Hf2CrMn in Fm-3m, -3% uniaxial strain along [111]; r²SCAN; density of states within about 0.2 eV of the Fermi level 0.595 states/eV per atom; mean Fermi velocity 3.512 10⁵ m/s; spin polarisation near the Fermi level -72.03 %; largest spin moment on one atom 2.802 μB; energy relative to the unstrained cell 8.131 meV/atom; uniaxial stress, positive in tension -5.264 GPa
Co₅Ru in Cmmm; GGA-PBEsol; longitudinal speed of sound in a polycrystal 6.159 km/s; transverse speed of sound in a polycrystal 3.574 km/s; elastic Debye temperature 534.7 K
C₂F₂O₄Xe in C2/m, -3% equibiaxial strain in (100); rVV10 (remark: doubtful); hole mass (harmonic mean over directions) 3.703 m_e
MoN₆TaW₄ in P6̄m2; MS0; density of states within about 0.4 eV of the Fermi level 0.468 states/eV per atom
AsSc₅Te₄ in Immm; LDA (remark: doubtful: it includes the strain energy of another functional's geometry); energy of formation -1.24 eV per atom
Li2MnSiSe4 in I-42m, +0.75% biaxial strain in the (001) plane; MS2; mean electron mass 1.76 electron masses
Rh₇Ti in Fm3̄m, under biaxial strain of +2% in the (110) plane, other dimensions fixed; HSE06; theoretical band gap 0.00 eV
Ga₁₀La₂Ni in I4/mmm, +1% equibiaxial strain in (100); PET-OMAD-S (machine-learned potential); energy relative to the unstrained cell 0.953 meV/atom; mean in-plane stress, positive in tension 0.694 GPa